With PET-OMat-S (machine-learned potential), we obtain for cadmium(II) chloride (CdCl2) (#60) an energy relative to the Pnnm structure of 5.02 meV/atom. With WC, we obtain for orthorhombic indium monosulfide (initial space group P21/c) (remark: doubtful: it includes the strain energy of another functional's geometry) an energy relative to the Pnnm structure of 0.01 meV/atom.